{"compound": "cubic Ta3Mn", "space_group": "#223", "system": "neutral tantalum on the manganese site, 32-atom cell, Mn-rich", "method": "r2SCAN meta-GGA", "formation energy [eV]": 0.13}
{"compound": "In2CS", "space_group": "P-4m2", "method": "r2SCAN meta-GGA", "shear modulus (Hill average) [GPa]": 38.79, "Young's modulus (Hill average) [GPa]": 101.3, "elastic constant C11 [GPa]": 162.4, "elastic constant C12 [GPa]": 30.15, "elastic constant C13 [GPa]": 67.30, "elastic constant C33 [GPa]": 128.9}